DFT results

| compound | symmetry | functional | result |
|---|---|---|---|
| tetragonal NO4RuW | #113 | r2SCAN+rVV10 | ρ_calc 7.79 g/cm³; formation energy ΔEcp relative to the most competing phases 4 meV atom⁻¹; E_coh per atom 6.07 eV/atom |
| rhombohedral MgMnO6Tc2 | #146 | r2SCAN+U | shear modulus G 57 GPa; Young's modulus of elasticity 154 GPa |